DFT results

We ran DFT-PBEsol on bct In and found that its density of electronic states g(E) within roughly 0.4 eV on either side of the Fermi level is 0.476 states/eV per atom.
When monoclinic Ru2NiPtGeSi3 (Pm, no. 6) (2 + 2 superlattice) is calculated with revPBE, the density of electronic states g(E) within roughly 0.4 eV on either side of the Fermi level is 0.292 states/eV per atom.
When L10 PdPt (P4/mmm) (1 + 1 superlattice) is calculated with DFT-PBEsol (remark: doubtful), the density of electronic states g(E) within roughly 0.4 eV on either side of the Fermi level is 1.517 states/eV per atom.
We ran DFT-PBEsol on rhombohedral ordered Sn0.5Ge0.5 (R-3m, no. 166) and found that its density of electronic states g(E) within roughly 0.4 eV on either side of the Fermi level is 0.190 states/eV per atom.
We ran DFT-PBE on trigonal ordered NiSe0.5S0.5 (P-3m1, no. 164) (2 + 2 superlattice) and found that its density of electronic states g(E) within roughly 0.4 eV on either side of the Fermi level is 0.758 states/eV per atom.
We ran DFT-r2SCAN on orthorhombic Ti2WMoSi4 (Pmm2, no. 25) and found that its density of electronic states g(E) within roughly 0.4 eV on either side of the Fermi level is 0.403 states/eV per atom.
We ran DFT-PBE on trigonal Zr2Ti2NbWN6 (P3m1, no. 156) (1 + 1 superlattice) and found that its density of electronic states g(E) within roughly 0.4 eV on either side of the Fermi level is 0.433 states/eV per atom.
When trigonal LiAuB2C2 (P-3m1, no. 164) is calculated with vdW-DF-cx, the density of electronic states g(E) within roughly 0.4 eV on either side of the Fermi level is 0.260 states/eV per atom.
We ran LAK on orthorhombic AgCuPdSn (Pmn2_1, no. 31) and found that its density of electronic states g(E) within roughly 0.4 eV on either side of the Fermi level is 0.355 states/eV per atom.
We ran DFT-r2SCAN on monoclinic ordered Si0.375Ge0.375Sn0.25 (Pm, no. 6) (1 + 1 superlattice) and found that its density of electronic states g(E) within roughly 0.4 eV on either side of the Fermi level is 0.075 states/eV per atom.
When orthorhombic ordered Ba1.5Sr0.5Sb (Immm, no. 71) is calculated with DFT-PBE, the density of electronic states g(E) within roughly 0.4 eV on either side of the Fermi level is 0.530 states/eV per atom.
When tetragonal Cu3Se2 (P4mm, no. 99) is calculated with PBEsol+SOC, the density of electronic states g(E) within roughly 0.4 eV on either side of the Fermi level is 0.463 states/eV per atom.